Computed values

Within SevenNet-l3i5 (machine-learned potential), ordered Cs0.5K0.5Br (No. 123) (remark: doubtful: the cell and its end members may not have kept one structure) is found to have an enthalpy of mixing ΔH_mix from the Pm-3m end members KBr and CsBr of 21.72 meV atom⁻¹.